{"compound": "Ga7P5Sb2", "space_group": "R3m", "system": "+1.5% biaxial strain in the (10-10) plane", "method": "GGA-PBEsol", "energy relative to the unstrained cell [meV/atom]": 3.791, "mean in-plane stress, positive in tension [GPa]": 2.026}
{"compound": "GeMoSi", "space_group": "P3212", "system": "-0.75% biaxial strain in the (11-20) plane", "method": "GGA-PBEsol", "energy relative to the unstrained cell [meV/atom]": 2.395, "mean in-plane stress, positive in tension [GPa]": -3.591}
{"compound": "ordered CdTe0.75Se0.25", "space_group": "P-43m", "system": "-0.8% biaxial strain in the (001) plane", "method": "bond-order (force field)", "energy relative to the unstrained cell [meV/atom]": 0.719, "mean in-plane stress, positive in tension [GPa]": -0.446}
{"compound": "Cs2F6Pt", "space_group": "P-3m1", "system": "+1.5% shear strain between [1-100] and [11-20]", "method": "CHGNet 0.3.0 (machine-learned potential)", "energy relative to the unstrained cell [meV/atom]": 0.120, "shear stress [GPa]": 0.124}
{"compound": "ordered MgSe0.125Te0.875", "space_group": "Fmm2", "system": "-1.5% biaxial strain in the (100) plane", "method": "PET-OMat-S (machine-learned potential)", "energy relative to the unstrained cell [meV/atom]": 2.640, "mean in-plane stress, positive in tension [GPa]": -0.845}
{"compound": "ordered NiGe0.5Si0.5", "space_group": "P21/m", "system": "+1% biaxial strain in the (001) plane", "method": "PET-OMAD-S (machine-learned potential)", "energy relative to the unstrained cell [meV/atom]": 1.795, "mean in-plane stress, positive in tension [GPa]": 2.281}
{"compound": "ordered Rb0.5Na2.5As", "space_group": "Immm", "system": "-1% biaxial strain in the (010) plane", "method": "PET-OMat-S (machine-learned potential)", "energy relative to the unstrained cell [meV/atom]": 0.652, "mean in-plane stress, positive in tension [GPa]": -0.322}
{"compound": "stannite Cu2HgSe4Sn", "system": "+2.4% biaxial strain in the (001) plane", "method": "GGA-PBEsol", "energy relative to the unstrained cell [meV/atom]": 4.727, "mean in-plane stress, positive in tension [GPa]": 1.305}
{"compound": "Ga4AlInN6", "space_group": "Cmmm", "system": "+0.8% uniaxial strain along [001]", "method": "rev-vdW-DF2", "energy relative to the unstrained cell [meV/atom]": 0.429, "uniaxial stress, positive in tension [GPa]": 1.690}
{"compound": "AgSbSn2", "space_group": "R-3m", "system": "-0.5% biaxial strain in the (0001) plane", "method": "MACE-MPA-0 (machine-learned potential)", "energy relative to the unstrained cell [meV/atom]": 0.101, "mean in-plane stress, positive in tension [GPa]": -0.121}
{"compound": "CuNb7", "space_group": "I4/mmm", "system": "+3.6% shear strain between [001] and [100]", "method": "PET-OMAD-S (machine-learned potential)", "energy relative to the unstrained cell [meV/atom]": 1.807, "shear stress [GPa]": 0.975}
{"compound": "RbLiSe", "space_group": "P4/nmm", "system": "-1.2% uniaxial strain along [100]", "method": "PET-OMat-S+D3(BJ) (machine-learned potential)", "energy relative to the unstrained cell [meV/atom]": 0.477, "uniaxial stress, positive in tension [GPa]": -0.526}
{"compound": "AlGa4NP4", "space_group": "R3m", "system": "-3% biaxial strain in the (0001) plane", "method": "LDA", "energy relative to the unstrained cell [meV/atom]": 22.41, "mean in-plane stress, positive in tension [GPa]": -6.964}
{"compound": "AgIn9Ni5", "space_group": "P31m", "system": "-1% biaxial strain in the (0001) plane", "method": "MACE-MPA-0 (machine-learned potential)", "energy relative to the unstrained cell [meV/atom]": 1.892, "mean in-plane stress, positive in tension [GPa]": -1.608}
{"compound": "Co5W", "space_group": "Cmmm", "system": "-1.2% biaxial strain in the (001) plane", "method": "EAM (force field)", "remark": "doubtful: it relaxed to a cell whose proportions differ from the given one's by over 8%", "energy relative to the unstrained cell [meV/atom]": 1.921, "mean in-plane stress, positive in tension [GPa]": -2.296}
{"compound": "S4Se2Sn3", "system": "ultrathin sheet, +1.5% biaxial strain in its plane", "method": "PET-MAD-S 1.6 (machine-learned potential)", "energy relative to the unstrained cell [meV/atom]": 5.138, "mean in-plane stress, positive in tension [N/m]": 1.327}
{"compound": "ordered K0.5Rb0.5CdIrCl6", "space_group": "C2", "system": "+2% uniaxial strain along [100], other dimensions held", "method": "GGA-PBEsol", "energy relative to the unstrained cell [meV/atom]": 0.365, "uniaxial stress, positive in tension [GPa]": 0.388}
{"compound": "C4N5Se3", "space_group": "P-1", "system": "+2% biaxial strain in the (001) plane, other dimensions held", "method": "r2SCAN+D3(BJ)", "energy relative to the unstrained cell [meV/atom]": 1.754, "mean in-plane stress, positive in tension [GPa]": 0.850}
{"compound": "Mg3S2Te", "space_group": "P-3m1", "system": "-3% uniaxial strain along [11-20], other dimensions held", "method": "r²SCAN", "energy relative to the unstrained cell [meV/atom]": 8.100, "uniaxial stress, positive in tension [GPa]": -4.358}
{"compound": "Sn5SSe3Te", "space_group": "I4mm", "system": "+1% uniaxial strain along [001]", "method": "SOGGA11", "energy relative to the unstrained cell [meV/atom]": 1.203, "uniaxial stress, positive in tension [GPa]": 1.665}
{"compound": "ordered Ga0.2In0.8As0.4Sb0.6", "space_group": "I-4m2", "system": "+3% uniaxial strain along [100], other dimensions held", "method": "MACE-MPA-0 (machine-learned potential)", "energy relative to the unstrained cell [meV/atom]": 6.946, "uniaxial stress, positive in tension [GPa]": 2.253}
{"compound": "CaGe2O5", "space_group": "P-1", "system": "+2% biaxial strain in the (010) plane", "method": "rigid-ion Morse (force field)", "remark": "doubtful", "energy relative to the unstrained cell [meV/atom]": 8.324, "mean in-plane stress, positive in tension [GPa]": 5.486}
{"compound": "β-InSe", "system": "+2% biaxial strain in the (0001) plane", "method": "r2SCAN+D3(BJ)", "energy relative to the unstrained cell [meV/atom]": 5.895, "mean in-plane stress, positive in tension [GPa]": 1.570}
{"compound": "inverse perovskite Ca3OSn", "system": "+1.5% biaxial strain in the (110) plane, other dimensions held", "method": "WC", "energy relative to the unstrained cell [meV/atom]": 4.517, "mean in-plane stress, positive in tension [GPa]": 2.147}
{"compound": "InLa2O2", "space_group": "I4/mmm", "system": "-1.6% biaxial strain in the (001) plane", "method": "GGA-PBEsol", "energy relative to the unstrained cell [meV/atom]": 3.126, "mean in-plane stress, positive in tension [GPa]": -1.151}
{"compound": "As2FeU", "space_group": "P4/nmm", "system": "+2% uniaxial strain along [100]", "method": "PET-OMat-S (machine-learned potential)", "energy relative to the unstrained cell [meV/atom]": 2.994, "uniaxial stress, positive in tension [GPa]": 2.682}
{"compound": "CuIr7", "space_group": "Fm-3m", "system": "-3% biaxial strain in the (001) plane, other dimensions held", "method": "GFN1-xTB (tight binding)", "energy relative to the unstrained cell [meV/atom]": 37.62, "mean in-plane stress, positive in tension [GPa]": -15.46}
{"compound": "ordered Sr0.5Ca0.5AgAs0.5P0.5", "space_group": "P-3m1", "system": "+3% biaxial strain in the (0001) plane", "method": "GGA-PBEsol", "energy relative to the unstrained cell [meV/atom]": 20.48, "mean in-plane stress, positive in tension [GPa]": 4.714}
{"compound": "ordered HfS1.5Te0.5", "space_group": "C2/m", "system": "+1% uniaxial strain along [010]", "method": "r2SCAN+D3(BJ)", "energy relative to the unstrained cell [meV/atom]": 0.824, "uniaxial stress, positive in tension [GPa]": 1.199}
{"compound": "Hf4S7Se3Sn", "space_group": "P3m1", "system": "+2.4% uniaxial strain along [11-20], other dimensions held", "method": "r2SCAN+D3(BJ)", "energy relative to the unstrained cell [meV/atom]": 5.521, "uniaxial stress, positive in tension [GPa]": 3.216}
{"compound": "ordered Ga0.4Al0.6N", "space_group": "Imm2", "system": "+2.25% shear strain between [001] and [100]", "method": "CHGNet 0.3.0 (machine-learned potential)", "energy relative to the unstrained cell [meV/atom]": 1.772, "shear stress [GPa]": 2.303}
{"compound": "HfO5W", "space_group": "Pm", "system": "-1% biaxial strain in the (001) plane", "method": "GGA-PBEsol", "energy relative to the unstrained cell [meV/atom]": 3.652, "mean in-plane stress, positive in tension [GPa]": -4.292}